Computed values

Crystal; Symmetry; Theory; Volume [Å³ per atom]
cubic CsAgSn2; #227; r2SCAN; 36.4
Mg2InO4; P1; r2SCAN; 11.3
monoclinic Ba4As2Te; #9; r2SCAN+rVV10; 36.7
triclinic Y2CoTi2N5; #2; r2SCAN; 11.3
tetragonal Ni11Ir; #129; r2SCAN; 11.0
trigonal K8Sr2Re3O12(AsO4)3; #143; HSE06; 19.4
cubic ScZrFe4; #216; r2SCAN; 14.7
monoclinic SrSnNbN3; #9; r2SCAN; 20.5
orthorhombic AuGeN; #29; r2SCAN; 15.7
monoclinic Mg2Al2O5; #12; r2SCAN; 9.3
Bi2SiO5; Cmc21; r2SCAN; 14.0
orthorhombic Sr5CoP4; #36; r2SCAN; 29.2